r2SCAN on HSE06 geometries run on m-HfO₂, (Ca_Hf–F_O) defect complex, charge 0, spin 1/2, on the O site with 3 Hf at a mean 2.08 Å, about C1 symmetry, nucleus: Hf with 7 O at 2.04 to 2.24 Å, 3.19 Å from the atom with the most spin (remark: this charge is never the stable one; the isotropic part lacks core polarization) finished: ¹⁷⁷Hf isotropic hyperfine parameter a_iso = -6.50 MHz, ¹⁷⁷Hf anisotropic hyperfine parameter b (A∥ = a + 2b) = -0.28 MHz
HSE06 run on HfZrO4 [Pc], Sr on Hf's site next to Ti on Hf's site, polar orthorhombic phase, Hf and Zr in alternate (001) planes, charge -1, spin 1/2, about C1 symmetry, nucleus: Hf with 7 O at 2.04 to 2.27 Å, 3.14 Å from the atom with the most spin (remark: this charge is never the stable one; the isotropic part lacks core polarization) finished: ¹⁷⁷Hf isotropic hyperfine parameter a_iso = -5.60 MHz, ¹⁷⁷Hf anisotropic hyperfine parameter b (A∥ = a + 2b) = -0.24 MHz
DD-PBE0 on HSE06 geometries run on hafnon (HfSiO₄), (Si_Hf–V_Hf) defect complex, charge -1, spin 1/2, about C1 symmetry, nucleus: Hf with 8 O at 2.08 to 2.30 Å, 4.24 Å from the atom with the most spin (remark: the isotropic part lacks core polarization) finished: ¹⁷⁷Hf isotropic hyperfine parameter a_iso = -1.31 MHz, ¹⁷⁷Hf anisotropic hyperfine parameter b (A∥ = a + 2b) = 0.13 MHz